When Fe4La3O12Y [No. 229] (at the lattice parameters of La3YAl4O12) is calculated with DFT (PBEsol), the mean distance to the closest neighbouring atom is 2.030 Å and the average distance from the Fe site to its 6 nearest neighbors is 1.876 Å.